First-principles data

We ran PBEsol ΔSCF on HSE06 geometries on an O atom (bonded to 2 Si at 1.60 to 1.62 Å with an angle of 153°; 3.3 Å from the defect's centre; 3.0 Å into the amorphous SiO2 from the interface at the Ga face (0001) of GaN) at a Ga dangling bond (backed by three N) with added F (charge 0; at the interface at the Ga face (0001) of GaN) in a stack of SiO2 on the polar faces of GaN (remark: atoms' shifts narrowly missed their lab check; one small model of the interface) and found that its ΔBE(O 1s) vs. the interior mean of defect-free amorphous SiO₂ is -0.41 eV, its oxygen 1s chemical shift excluding final-state screening, referred to the average photoemission line inside the amorphous SiO₂ film without the defect is -0.26 eV and its final-state shift ΔEFS(O 1s) vs. the mean line inside a-SiO₂ without the defect is -0.15 eV.